First-principles data

collision-limit rate theory on ωB97M-V//ωB97X-D3(BJ) gives the gas-phase reaction AlHF2 + H2 → AlH2F + HF (remark: this method missed its lab check on rates; no saddle was found, and the real rate may be far lower) a log10 per-collision reaction probability (upper bound, 100 °C, high-pressure limit) of -23.6, a log10 per-collision reaction probability (upper bound, 200 °C, high-pressure limit) of -18.6, a log10 per-collision reaction probability (upper bound, 300 °C, high-pressure limit) of -15.2 and a log10 per-collision reaction probability (upper bound, 400 °C, high-pressure limit) of -12.9.
collision-limit rate theory on ωB97M-V//ωB97X-D3(BJ) gives the gas-phase ligand exchange AlHF2 + AlH3 → AlH2F + AlH2F (remark: not checked against measurements; no saddle was found, and the real rate may be far lower; the pair may be trapped as a complex) a log10 per-collision reaction probability (upper bound, 100 °C, high-pressure limit) of -0.1, a log10 per-collision reaction probability (upper bound, 200 °C, high-pressure limit) of -0.1, a log10 per-collision reaction probability (upper bound, 300 °C, high-pressure limit) of -0.1 and a log10 per-collision reaction probability (upper bound, 400 °C, high-pressure limit) of -0.1.
collision-limit rate theory on ωB97M-V//ωB97X-D3(BJ) gives the gas-phase protolysis TaH3Br2 + H2 → TaH4Br + HBr (remark: this method missed its lab check on rates; no saddle was found, and the real rate may be far lower) a log10 per-collision reaction probability (upper bound, 100 °C, high-pressure limit) of -25.3, a log10 per-collision reaction probability (upper bound, 200 °C, high-pressure limit) of -19.8, a log10 per-collision reaction probability (upper bound, 300 °C, high-pressure limit) of -16.2 and a log10 per-collision reaction probability (upper bound, 400 °C, high-pressure limit) of -13.7.